Computed values

When B6NP5 (Pmm2) is calculated with hybrid DFT (HSE06), the average volume per atom is 11 Å³ per atom.
We ran DFT (r2SCAN) on Cr₆WSi (Pm3̄, no. 200) and found that its E_form is 0.2 eV atom⁻¹.
When VPt₂Se₃Te₃ (P3m1, no. 156) is calculated with HSE06+D3(BJ), the density of states within about 0.2 eV of the Fermi energy is 0.197 states/eV per atom, the DOS spin polarization near EF is 23.19 % and the highest spin moment of any atom is 1.989 μ_B.
When Fe5Si7 (I4mm) (-3% biaxial strain in the (001) plane) is calculated with DFT (r2SCAN), the density of states within about 0.4 eV of the Fermi energy is 0.466 states/eV per atom, the DOS spin polarization near EF is -60.13 % and the highest spin moment of any atom is 1.415 μ_B.